a-Si2N2O slab carrying 1.7 NH2, 3.4 OH and 3.4 NH per nm² of surface, etch step (*NH)2(*O)Si(OH) + HF(g) + HF(g) → (*NH)2(*O)SiF + HF(g) + H2O(g) (HF replacing OH, with a second HF as the proton's relay), fourfold-coordinated Si, initially 1.62/1.66 Å from its O neighbors and 1.70/1.73 Å from its N neighbors, 1.62 Å bond dissociates, 1.18 nm² simulation cell | r2SCAN+rVV10 (remark: one patch of a glass that a learned potential made; one site of one small amorphous model; the saddle covers only a later part of the step; the surface is metastable, as it has a lower form) | Si-F distance at the transition state (a bond that the reaction forms) 1.68 Å | F-H distance at the transition state (a bond that the reaction forms) 0.95 Å | O-H distance at the transition state (a bond that the reaction forms) 0.97 Å | F-H distance at the transition state (a bond that the reaction breaks, shorter of two) 1.54 Å | F-H distance at the transition state (a bond that the reaction breaks, longer of two) 1.97 Å | scissile Si–O bond length in the transition structure 2.31 Å
zinc-blende ZnS, interstitial copper atom (Cu_i), lowest-energy structure on the migration pathway | DFT-HSE06 (remark: not checked against measurements) | ΔV_rel (q = +1, EF = EV) 12.2 Å3 | ΔV_rel (q = +1, EF = EC) 22.3 Å3